FeZnZr$_6$ (space group C2/m), neutral Zn$_{\mathrm{Zr}}$ defect (13-fold site), periodic cell with 32 atoms
functional: HISS
density of states within about 0.4 eV of the Fermi energy: 0.684 states/eV per atom
DOS spin polarization near E$_F$: 4.80 %
total spin magnetic moment of the cell: 7.814 Bohr magnetons
largest single-site spin moment (m$_{max}$): 2.913 Bohr magnetons

Hf$_3$N$_8$Y$_5$ (space group R$\bar{3}$m), neutral Va$_{\mathrm{Y}}$ defect (site 1 of 3), periodic cell with 32 atoms
functional: r²SCAN
density of states within about 0.4 eV of the Fermi energy: 0.129 states/eV per atom

ordered AgBr$_{0.5}$Cl$_{1.5}$ (space group Pm)
functional: optB88-vdW
density of states within about 0.4 eV of the Fermi energy: 0.655 states/eV per atom

MgNi$_9$Sb$_2$ (space group P4/mmm), neutral Ni$_{\mathrm{Mg}}$ defect, periodic cell with 48 atoms
functional: PBEsol
density of states within about 0.4 eV of the Fermi energy: 0.918 states/eV per atom
DOS spin polarization near E$_F$: -14.83 %
total spin magnetic moment of the cell: 3.56 Bohr magnetons
largest single-site spin moment (m$_{max}$): 0.656 Bohr magnetons

Ca2Pt4Zn3Ga (space group P-4m2), neutral Pt vacancy (site 2 of 3), 30-atom cell
functional: r²SCAN
density of states within about 0.4 eV of the Fermi energy: 0.335 states/eV per atom

Co$_7$CuTa$_3$Ti (space group P3m1)
functional: r²SCAN
remark: doubtful
density of states within about 0.4 eV of the Fermi energy: 1.046 states/eV per atom
DOS spin polarization near E$_F$: -8.11 %
largest single-site spin moment (m$_{max}$): 1.609 Bohr magnetons

Si$_2$Ti$_3$ (space group P4/mbm), Mn$_{\mathrm{Ti}}$ defect (4-fold site), sublattice concentration 1/18
functional: HSE06
density of states within about 0.4 eV of the Fermi energy: 0.500 states/eV per atom
DOS spin polarization near E$_F$: 2.93 %
total spin magnetic moment of the cell: 2.321 Bohr magnetons
largest single-site spin moment (m$_{max}$): 4.106 Bohr magnetons

GaPt$_2$Si (space group P2$_1$/m)
functional: PBEsol
density of states within about 0.4 eV of the Fermi energy: 0.231 states/eV per atom

BMoW (space group P4/mbm)
functional: HSE06
density of states within about 0.4 eV of the Fermi energy: 0.442 states/eV per atom

Al$_4$NiRh$_3$ (space group P4/mmm)
functional: HSE06
density of states within about 0.4 eV of the Fermi energy: 0.237 states/eV per atom

Re$_3$S$_4$SnTe$_4$ (space group R3m), Se$_{\mathrm{S}}$ defect (next to 3 Re), sublattice concentration 1/16
functional: rev-vdW-DF2
density of states within about 0.4 eV of the Fermi energy: 0.416 states/eV per atom

MgRh2NiN (space group P4/mmm)
functional: vdW-DF2
density of states within about 0.4 eV of the Fermi energy: 0.726 states/eV per atom